First-principles data

| compound | symmetry | case | method | remark | E$_{f}$ [eV] |
|---|---|---|---|---|---|
| orthorhombic GaAl$_{6}$PAs$_{6}$ | No. 44 | neutral gallium interstitial, 28-atom cell, from the pure elements | SCAN | doubtful: it includes the strain energy of another functional's geometry | 2.9 |
| orthorhombic Hf$_{2}$Ta$_{3}$C$_{5}$ | No. 71 | neutral tantalum monovacancy (site 2 of 2), 30-atom cell, from the pure elements | PBEsol | - | 5.5 |
| CuInSSe | Pmm2 | neutral Se vacancy, 32-atom cell, from the pure elements | PBEsol | - | 1.8 |
| cubic CdO | No. 216 | neutral hydrogen interstitial, 32-atom cell, O-rich | PBEsol | doubtful | -0.5 |